Within r2SCAN, rhombohedral ordered AlP$_{0.2}$Sb$_{0.8}$ [#160] (1.5 GPa) is found to have a volume of 27.0 Å³/atom.
Within HSE12, tetragonal SrS$_2$ [#140] (4.5 GPa) is found to have a volume of 22.2 Å³/atom.
Within HSE06, monoclinic Ag$_2$Ga$_2$SSe$_3$ [#5] is found to have a volume of 24.2 Å³/atom.
Within SOGGA11, hexagonal ordered Si$_{0.5}$Sn$_{0.5}$ [#187] (under biaxial strain of -0.8% in the (0001) plane) is found to have a volume of 26.7 Å³/atom.
cubic NbRuP [#216] was studied in PET-OMat-S+D3(BJ) (machine-learned potential), where its volume equals 16.3 Å³/atom.
Within MS1, KIrS2 [P-3m1] is found to have a volume of 20.4 Å³/atom.
Within PBEsol, rhombohedral InGa$_6$P$_5$As$_2$ [#160] (under uniaxial strain of -1.5% in the [11$\bar{2}$0] direction) is found to have a volume of 21.4 Å³/atom.
monoclinic Hf$_2$MoC$_3$ [#12] was studied in r2SCAN, where its volume equals 11.7 Å³/atom.